Calculated properties

Calculations on NaLiBa2F6 [Cmc21] with r2SCAN meta-GGA yield a computed band gap of 6.9 eV. Calculations on BaPd2S4 [P21/m] with HSE06 hybrid DFT yield a computed min. direct gap of 1.95 eV. Calculations on UN2 [Fm-3m] (species: ice, start: crystal) with DFT (PBE) yield an energy release (−ΔE) for reaction with water ice of 0.62 eV per molecule and a first-step mass uptake from ice of 16.9 %. With r2SCAN meta-GGA, we obtain for VNi2Si2 [Immm] a V/N of 12 Å^3/atom.